First-principles data

1. Sc3Al2InN6 (Pmm2): r2SCAN meta-GGA hole conductivity effective mass (directional harmonic mean) 0.466 m0
2. monoclinic W<sub>4</sub>SSe<sub>6</sub>Te (Cm), -2.25% biaxial strain in the (100) plane, other dimensions held: GFN1-xTB (tight binding) hole conductivity effective mass (directional harmonic mean) 0.760 m0, elastic strain energy 12.48 meV/atom, average in-plane stress (tensile positive) -5.046 GPa
3. tetragonal GaAlSeO<sub>6</sub> (P-42<sub>1</sub>m): DFT-LDA hole conductivity effective mass (directional harmonic mean) 1.463 m0
4. cubic PbHfO3 (Pm-3m): GGA-PBE (remark: doubtful) hole conductivity effective mass (directional harmonic mean) 1.563 m0
5. tetragonal CsRbClI (P4mm), -3.6% biaxial strain in the (001) plane, other dimensions held: optB88-vdW (remark: doubtful) hole conductivity effective mass (directional harmonic mean) 1.093 m0
6. tetragonal RbAgO (I4/mmm), -1.5% biaxial strain in the (001) plane: r2SCAN meta-GGA (remark: doubtful) hole conductivity effective mass (directional harmonic mean) 3.705 m0
7. LaYO3 (P-3m1), -0.8% biaxial strain in the (0001) plane: r2SCAN+D3(BJ) hole conductivity effective mass (directional harmonic mean) 6.742 m0
8. orthorhombic Ba<sub>3</sub>B<sub>2</sub>As<sub>4</sub> (P2<sub>1</sub>2<sub>1</sub>2<sub>1</sub>), at 6 GPa: r2SCAN meta-GGA hole conductivity effective mass (directional harmonic mean) 1.590 m0
9. SnSe, ultrathin sheet, +1% biaxial strain in its plane: GGA-PBEsol hole conductivity effective mass (directional harmonic mean) 0.172 m0
10. monoclinic SnGeSi<sub>2</sub>O<sub>8</sub> (Pm): vdW-DF-cx hole conductivity effective mass (directional harmonic mean) 1.419 m0
11. monoclinic Mg<sub>5</sub>ZnS<sub>6</sub> (C2/m): GGA-PBEsol (remark: doubtful) hole conductivity effective mass (directional harmonic mean) 0.744 m0
12. monoclinic AlIn<sub>2</sub>Ga<sub>3</sub>N<sub>6</sub> (Cm), +1% uniaxial strain along [100]: DFT-LDA hole conductivity effective mass (directional harmonic mean) 0.381 m0, elastic strain energy 0.905 meV/atom, longitudinal stress in uniaxial tension (+) or compression (−) 2.363 GPa
13. HfSe<sub>2</sub>, ultrathin sheet: GGA-PBE hole conductivity effective mass (directional harmonic mean) 0.182 m0, mean in-plane stiffness (2D Young's modulus) 66.22 N/m
14. Ga2AlN3 (Imm2): GGA-PBEsol hole conductivity effective mass (directional harmonic mean) 0.470 m0
15. monoclinic Ga<sub>2</sub>AlPAs<sub>2</sub> (Cm), +2% biaxial strain in the (001) plane, other dimensions held: GGA-PBEsol hole conductivity effective mass (directional harmonic mean) 0.148 m0, elastic strain energy 8.962 meV/atom, average in-plane stress (tensile positive) 3.267 GPa
16. orthorhombic Ba<sub>2</sub>TiSnO<sub>6</sub> (Amm2), +1.6% uniaxial strain along [100]: optB88-vdW hole conductivity effective mass (directional harmonic mean) 1.161 m0, elastic strain energy 2.103 meV/atom, longitudinal stress in uniaxial tension (+) or compression (−) 2.939 GPa
17. BaSc2HfO6 (P4/mmm), on the lattice of BaAl2HfO6: r2SCAN meta-GGA (remark: doubtful) hole conductivity effective mass (directional harmonic mean) 0.858 m0
18. ScBN2 (P3m1): GGA-PBEsol hole conductivity effective mass (directional harmonic mean) 1.094 m0
19. tetragonal SiO<sub>2</sub> (I4/mmm), +1.5% biaxial strain in the (001) plane: r2SCAN meta-GGA (remark: doubtful) hole conductivity effective mass (directional harmonic mean) 1.575 m0
20. monoclinic YSc<sub>2</sub>GaN<sub>4</sub> (C2/m): GGA-PBEsol hole conductivity effective mass (directional harmonic mean) 0.261 m0
21. trigonal GaAl<sub>2</sub>PAs<sub>2</sub> (P3m1), +0.75% uniaxial strain along [0001]: GGA-PBE hole conductivity effective mass (directional harmonic mean) 0.179 m0, elastic strain energy 0.496 meV/atom, longitudinal stress in uniaxial tension (+) or compression (−) 0.976 GPa
22. trigonal PbHgZnS<sub>3</sub> (P3m1): GGA-PBEsol hole conductivity effective mass (directional harmonic mean) 0.420 m0
23. monoclinic GeSi<sub>2</sub>N<sub>4</sub> (Pm), +1.5% uniaxial strain along [100], other dimensions held: GGA-PBE (remark: doubtful) hole conductivity effective mass (directional harmonic mean) 1.281 m0, elastic strain energy 2.586 meV/atom
24. cubic Ba<sub>2</sub>PbHfO<sub>6</sub> (Fm-3m), on the lattice of Ba2PbTiO6: GGA-PBEsol (remark: doubtful) hole conductivity effective mass (directional harmonic mean) 0.660 m0
25. InAlP2 (P3m1): GGA-PBEsol hole conductivity effective mass (directional harmonic mean) 0.310 m0, G<sub>VRH</sub> 36.97 GPa, Hill Young's modulus E<sub>H</sub> 95.39 GPa, elastic stiffness constant C<sub>11</sub> 128.5 GPa, elastic stiffness constant C<sub>12</sub> 53.97 GPa
26. tetragonal PbCd<sub>4</sub>S<sub>4</sub>Se (I-4m2), +1.5% biaxial strain in the (100) plane: PBE+D3 hole conductivity effective mass (directional harmonic mean) 1.488 m0
27. orthorhombic ScPb<sub>2</sub>TaO<sub>6</sub> (Pmm2): GGA-PBEsol (remark: doubtful) hole conductivity effective mass (directional harmonic mean) 0.520 m0
28. 6H-SiC (P6<sub>3</sub>mc), +2% biaxial strain in the (10-10) plane: GLLB-SC hole conductivity effective mass (directional harmonic mean) 0.610 m0 [lab value: unstrained SiC (6H, P63mc): hole mass = 1 m_e (single overall value)]
29. ScAlO3 (R3c), +2% uniaxial strain along [1-100], other dimensions held: SCAN hole conductivity effective mass (directional harmonic mean) 1.062 m0
30. GaAlN2 (Pmn21), -0.8% biaxial strain in the (001) plane: DFT-LDA hole conductivity effective mass (directional harmonic mean) 0.607 m0
31. half-Heusler TaFeSb (F-43m), +0.5% biaxial strain in the (001) plane: DFT-LDA hole conductivity effective mass (directional harmonic mean) 0.950 m0
32. monoclinic HfSi<sub>7</sub>C<sub>8</sub> (Pm): TPSS hole conductivity effective mass (directional harmonic mean) 1.310 m0